{"formula": "Y4AgGa3", "sg": "No. 74", "xc": "r2SCAN meta-GGA", "density [g/cm³]": 5.78, "formation energy ΔEcp relative to the most competing phases [meV atom⁻¹]": 19, "E_coh [eV atom⁻¹]": 4.12, "Fermi-level density of states [per eV per atom]": 0.65}
{"formula": "CsSb2Cl7", "sg": "No. 62", "xc": "r2SCAN meta-GGA", "density [g/cm³]": 3.06, "formation energy ΔEcp relative to the most competing phases [meV atom⁻¹]": 23, "E_coh [eV atom⁻¹]": 2.79}